Calculated properties

an optimally tuned hybrid (PBE-based, with a spin-orbit correction) run on RbBiHf2O6 (R3) finished: calculated lowest direct band gap minus fundamental band gap from the optimally tuned hybrid = 0.19 eV
an optimally tuned hybrid (PBE-based) run on Si2N3H (Cmc21) finished: calculated lowest direct band gap minus fundamental band gap from the optimally tuned hybrid = 0.18 eV, tuned short-range exact-exchange mixing parameter = 33.2 %, quadratic spread of the Wannier function used to tune the functional = 1.21 Å²
an optimally tuned hybrid (PBE-based, with a spin-orbit correction) run on Bi2O2(SeO3) (Cmc21) finished: calculated lowest direct band gap minus fundamental band gap from the optimally tuned hybrid = 0.04 eV
an optimally tuned hybrid (PBE-based, with a spin-orbit correction) run on Rb2Li2SiO4 (P-1) finished: calculated lowest direct band gap minus fundamental band gap from the optimally tuned hybrid = 0.09 eV
an optimally tuned hybrid (PBE-based) run on MgBeSi2N4 (Pc) finished: calculated lowest direct band gap minus fundamental band gap from the optimally tuned hybrid = 0.31 eV, tuned short-range exact-exchange mixing parameter = 29.3 %, quadratic spread of the Wannier function used to tune the functional = 1.24 Å²
an optimally tuned hybrid (PBE-based, with a spin-orbit correction) run on Li2BaSiSe4 (Ama2) finished: calculated lowest direct band gap minus fundamental band gap from the optimally tuned hybrid = 0.12 eV
an optimally tuned hybrid (PBE-based, with a spin-orbit correction) run on Cd2GeSe4 (I-4) finished: calculated lowest direct band gap minus fundamental band gap from the optimally tuned hybrid = 0.00 eV
an optimally tuned hybrid (PBE-based, with a spin-orbit correction) run on alpha-Ga2O3 (R-3c) finished: calculated lowest direct band gap minus fundamental band gap from the optimally tuned hybrid = 0.24 eV
an optimally tuned hybrid (PBE-based, with a spin-orbit correction) run on Rb3TaS4 (I-43m) finished: calculated lowest direct band gap minus fundamental band gap from the optimally tuned hybrid = 0.00 eV
an optimally tuned hybrid (PBE-based, with a spin-orbit correction) run on Ca4LaSbTe4 (I4/m) finished: calculated lowest direct band gap minus fundamental band gap from the optimally tuned hybrid = 0.26 eV
an optimally tuned hybrid (PBE-based, with a spin-orbit correction) run on Bi2O2Se (I4/mmm) finished: calculated lowest direct band gap minus fundamental band gap from the optimally tuned hybrid = 0.90 eV
an optimally tuned hybrid (PBE-based, with a spin-orbit correction) run on BaMgAsF (P4/nmm) finished: calculated lowest direct band gap minus fundamental band gap from the optimally tuned hybrid = 0.00 eV